Simulation summary

At the PET-OMAD-S (machine-learned potential) level, Mo2IrNi (Pmmm, orthorhombic) shows a bulk modulus of 278 GPa. At the DFT (PBEsol) level, AgAl7 (Pmmm, orthorhombic) shows a bulk modulus of 87 GPa. According to SevenNet-0 (machine-learned potential), Cu4Ag4Ge (I4/mmm, tetragonal) has a bulk modulus of 105 GPa. According to DFT (PBEsol), GdSH (P6_3/mmc, hexagonal) has a bulk modulus of 96 GPa. According to rVV10, Ti3S4Te2 (P3m1, trigonal) has a bulk modulus of 37 GPa. According to PET-MAD-S 1.6 (machine-learned potential), TaMoRuPt (Pmmm, orthorhombic) has a bulk modulus of 252 GPa. According to DFT (PBEsol), Cd3ZnSe3Te (Pm, monoclinic) has a bulk modulus of 51 GPa. At the DFT (PBEsol) level, OsGaIn (I4mm, tetragonal) shows a bulk modulus of 157 GPa. At the Stillinger-Weber (force field) level, Cd2Hg2ZnS5 (Imm2, orthorhombic) shows a bulk modulus of 69 GPa. At the DFT (PBEsol) level, BaSrBeAs2 (Cmc2_1, orthorhombic) shows a bulk modulus of 41 GPa. At the DFT (r2SCAN) level, WMo2 (Fmmm) shows a bulk modulus of 288 GPa. At the DFT (r2SCAN) level, MgMoN2 (P6_3/mmc, hexagonal) shows a bulk modulus of 266 GPa. According to SevenNet-0+D3(BJ) (machine-learned potential), ScBi2SbSe2Te4 (Pm) has a bulk modulus of 35 GPa. According to PET-MAD-S 1.6 (machine-learned potential), CuSiP2 (I-42d) has a bulk modulus of 93 GPa. At the DFT (PBEsol) level, NbVRu (I4mm, tetragonal) shows a bulk modulus of 241 GPa. According to DFT (PBEsol), Cs2ZnSnCl6 (Fm-3m) has a bulk modulus of 34 GPa.